Simulation summary

RhAl (CsCl prototype), Σ3 (111)[1-10] symmetric tilt grain boundary, Ta on Al site, substitutional at the most open Al site, one solute per 0.61 nm² / DFT (r2SCAN) (remark: not checked against measurements) / energy of the segregated solute minus that of the solute on a substitutional site in bulk RhAl -0.08 eV